Calculated properties

G0W0@r²SCAN, before the exciton predicts that MgZrO3 (R-3) has a calculated band gap by G0W0, before the exciton of 7.03 eV.

G0W0@r²SCAN, before the exciton gives magnesium oxide a calculated band gap by G0W0, before the exciton of 8.20 eV.

G0W0@r²SCAN, before the exciton predicts that tetragonal InPS4 (I-4) has a calculated band gap by G0W0, before the exciton of 3.89 eV.

G0W0@r²SCAN, before the exciton predicts that orthorhombic zinc metagermanate (Pnma) has a calculated band gap by G0W0, before the exciton of 4.45 eV.

G0W0@r²SCAN, before the exciton gives orthorhombic Bi2TeO6 (Cmce) a calculated band gap by G0W0, before the exciton of 3.47 eV.

G0W0@r²SCAN, before the exciton gives BaSrLuBiO6 (Pc) a calculated band gap by G0W0, before the exciton of 3.61 eV.

G0W0@r²SCAN, before the exciton gives tetragonal GaOF (P41212) a calculated band gap by G0W0, before the exciton of 6.38 eV.

G0W0@r²SCAN, before the exciton predicts that monoclinic Hg(C5H3N6)2·2H2O (P21/c) has a calculated band gap by G0W0, before the exciton of 5.49 eV.

G0W0@r²SCAN, before the exciton predicts that orthorhombic Sc2SeS2 (Fddd) has a calculated band gap by G0W0, before the exciton of 2.06 eV.

G0W0@r²SCAN, before the exciton gives Na2HfS3 (C2/m) a calculated band gap by G0W0, before the exciton of 3.56 eV.

G0W0@r²SCAN, before the exciton predicts that monoclinic HfSnO4 (P2/c) has a calculated band gap by G0W0, before the exciton of 5.66 eV.

G0W0@r²SCAN, before the exciton gives orthorhombic PbIn2O5 (Cmcm) a calculated band gap by G0W0, before the exciton of 1.72 eV.

G0W0@r²SCAN, before the exciton gives triclinic magnesium pyrosulfate (P-1) a calculated band gap by G0W0, before the exciton of 10.11 eV.

G0W0@r²SCAN, before the exciton gives rhombohedral ordered Ba0.5Sr0.5O (R-3m) a calculated band gap by G0W0, before the exciton of 4.63 eV.

G0W0@r²SCAN, before the exciton predicts that monoclinic Sr8Ga8O19 (Cm) has a calculated band gap by G0W0, before the exciton of 3.95 eV.

G0W0@r²SCAN, before the exciton predicts that Ba3Sr4O7 (Immm) has a calculated band gap by G0W0, before the exciton of 4.51 eV.

G0W0@r²SCAN, before the exciton predicts that orthorhombic barium indate has a calculated band gap by G0W0, before the exciton of 2.57 eV.

G0W0@r²SCAN, before the exciton predicts that orthorhombic aluminum tantalate (Pbcn) has a calculated band gap by G0W0, before the exciton of 5.50 eV.

G0W0@r²SCAN, before the exciton predicts that monoclinic Sm2MgPdO6 (P21/c) (remark: 4f levels left out) has a calculated band gap by G0W0, before the exciton of 3.60 eV.

G0W0@r²SCAN, before the exciton gives monoclinic HfGe2O6 (C2/c) a calculated band gap by G0W0, before the exciton of 6.95 eV.

G0W0@r²SCAN, before the exciton predicts that Tl2Te3O7 (P-1) has a calculated band gap by G0W0, before the exciton of 4.36 eV.

G0W0@r²SCAN, before the exciton gives 2H-barium nickelate (P63/mmc) a calculated band gap by G0W0, before the exciton of 2.91 eV.

G0W0@r²SCAN, before the exciton gives cesium silver antimony chloride double perovskite (Fm-3m) a calculated band gap by G0W0, before the exciton of 2.70 eV.

G0W0@r²SCAN, before the exciton gives monoclinic Zr5Ti7O24 (Pc) a calculated band gap by G0W0, before the exciton of 5.04 eV.